DFT results

| Formula | Functional | Remark | Result |
|---|---|---|---|
| loss of the CH3C(O)CHC(CH2)O ligand from Ru(CH3C(O)CHC(CH2)O)* to the Ru(0001) surface, leaving Ru* | harmonic transition-state theory on optB88-vdW//rev-vdW-DF2 | the same calculation in rev-vdW-DF2 missed its lab check on barriers | log10(kf/s⁻¹) at 200 °C 7.1; log10(kf/s⁻¹) at 300 °C 8.0; log10(kf/s⁻¹) at 400 °C 8.7; log10 of the reverse rate constant in s⁻¹ at 300 °C, per site at unit coverages 9.0 |
| reaction Mo(CH2CHCH2)Cp(CO)2* + O* → Mo(CH2CHCH2)(CO)2* + cyclo[CH(O)CHCHCHCH]* on Mo(110) | harmonic transition-state theory on optB88-vdW//rev-vdW-DF2 | the same calculation in rev-vdW-DF2 missed its lab check on barriers; the saddle is only one stage's, and another may be higher; DFT didn't follow the whole path | base-10 logarithm of the per-site forward rate constant in s⁻¹ at 200 °C and unit coverages -23.1; base-10 logarithm of the per-site forward rate constant in s⁻¹ at 300 °C and unit coverages -16.9; base-10 logarithm of the per-site forward rate constant in s⁻¹ at 400 °C and unit coverages -12.5; log10 of the reverse rate constant in s⁻¹ at 300 °C, per site at unit coverages -6.6 |